Calculated properties

## thermal ALD of Ru on Ru(10-11) from Ru(dmbd)(CO)3, then O2, doses: 10 Pa for 2 s then 100 Pa for 10 s, with 5 s purges, dmbd: 2,3-dimethylbutadiene
a mean-field microkinetic model on r2SCAN+rVV10//rev-vdW-DF2 (worse than guessing on published processes) results
remark: this model missed its lab check; the precursor already loosens a ligand as it lands; the model has no sink for the precursor's carbon, so any that stays limits growth; saturation is unsure, as dense layers rebuild the surface; no growth of Ru, with solid RuO2 favoured; that may be false, as this functional puts deposition too far uphill
net Ru loading per cycle at T = 100 °C: 0.00 atoms/nm²
net Ru loading per cycle at T = 200 °C: 0.00 atoms/nm²